SiO$_{2}$ (101) (P4$_{3}$2$_{1}$2) on a Si (110) (Fd$\bar{3}$m) substrate, coincidence cell 3
functional: r2SCAN+rVV10
work of separation: 2.05 J/m²
shortest distance across: 1.62 Å
interface dipole: 0.157 eV

HfO$_{2}$ (10$\bar{1}$) (P2$_{1}$/c) on a ZnO (10$\bar{1}$0) (P6$_{3}$mc) substrate
functional: r2SCAN+rVV10
work of separation: 1.83 J/m²
shortest distance across: 1.98 Å
interface dipole: 0.407 eV

Ta$_{2}$C (0001) (P$\bar{3}$m1) on a BiOF (001) (P4/nmm) substrate
functional: r2SCAN+rVV10
remark: this method failed a lab check: work of separation
work of separation: 1.43 J/m²

TiAlN$_{2}$ (001) (P4/mmm) [rock salt (100)] on a Zr (10$\bar{1}$1) (P6$_{3}$/mmc) substrate
functional: r2SCAN+rVV10
work of separation: 3.22 J/m²
shortest distance across: 2.39 Å
contact potential: -2.21 eV

Zr$_{3}$GeO$_{8}$ (001) (I$\bar{4}$2m) on a Sb$_{2}$TeSe$_{2}$ (0001) (R3m) substrate
functional: r2SCAN+rVV10
work of separation: 0.316 J/m²
shortest distance across: 3.34 Å
interface dipole: 0.463 eV

Fm-3m Au(111) on Pnma ZrGe(001), fit 2
functional: r2SCAN+rVV10
work of separation: 2.38 J/m²
shortest distance across: 2.54 Å
contact potential: 1.47 eV

Pt$_{2}$Si$_{3}$ (0001) (P6$_{3}$/mmc) on an Ag (111) (Fm$\bar{3}$m) substrate
functional: r2SCAN+rVV10
work of separation: 2.22 J/m²
shortest distance across: 2.69 Å
contact potential: 0.0176 eV

K (100) (Im$\bar{3}$m) on a SrMoO$_{4}$ (001) (I4$_{1}$/a) substrate
functional: r2SCAN+rVV10
remark: this method failed a lab check: work of separation
work of separation: 0.421 J/m²

Ga$_{2}$O$_{3}$ (01$\bar{1}$2) (R$\bar{3}$c) on an Y$_{2}$MoO$_{6}$ (010) (C2/c) substrate
functional: r2SCAN+rVV10
work of separation: 1.96 J/m²
shortest distance across: 1.83 Å
interface dipole: -0.0168 eV

CdZnTe$_{2}$ (112) (P$\bar{4}$m2) [zincblende (110)] on a CoF$_{2}$ (100) (P4$_{2}$/mnm) substrate, coincidence cell 3
functional: r2SCAN+rVV10
work of separation: 0.576 J/m²
shortest distance across: 2.08 Å
interface dipole: -0.784 eV

Ru (10$\bar{1}$1) (P6$_{3}$/mmc) on a TbHg (100) (Pm$\bar{3}$m) substrate, coincidence cell 2
functional: r2SCAN+rVV10
work of separation: 4.15 J/m²
shortest distance across: 2.61 Å
contact potential: 1.63 eV

TmOI (001) (P4/nmm) on a Si (100) (Fd$\bar{3}$m) substrate
functional: r2SCAN+rVV10
work of separation: 0.331 J/m²
shortest distance across: 3.72 Å
interface dipole: -0.484 eV